compound & symmetry & theory & maximum zone-center phonon frequency without the nonanalytic correction [cm⁻¹] & strength of the most intense infrared absorption line normalised to the summed strength of all lines [%] & integrated molar absorption coefficient of the strongest IR line [km/mol per formula unit] & ΣI_IR/V (all modes) [km/mol per Å³] \\
\hline
BaCuO2 & No. 63 & r²SCAN+U & 572 & 27 & 615 & 33.91 \\